Computed values

With MEAM (force field), we obtain for NiCu3 (100) in I4/mmm, #139 (5.3 Å thick film) a surface energy σ of 1.46 J/m^2.
Calculations on the neutral Mn_Sr defect in SrCaMnO4 in I4mm, #107 (pure-element reservoirs, 28-atom supercell) with DFT-HSE06 (remark: doubtful: it includes the strain energy of another functional's geometry) yield an E_f of 3.28 eV.
Calculations on a neutral Ir-on-Y antisite (next to 2 Fe, 10 Ga, 3 Ir and 2 Y) in Y2FeIrGa4 in Amm2 (32-atom cell) with DFT-HSE06 (remark: not the ground state) yield a density of states within about 0.4 eV of the Fermi energy of 0.320 states/eV per atom, a spin polarization around the Fermi energy of 1.59 %, a net μ_spin per cell of 11.15 μB and a largest on-site spin moment of 3.134 μB.
With DFT (LDA), we obtain for VGeSb (100) in P4/nmm, #129 (9.0 Å thick film) a density of states within about 0.2 eV of the Fermi energy of 0.714 states/eV per atom, a spin polarization around the Fermi energy of -0.53 % and a largest on-site spin moment of 1.026 μB.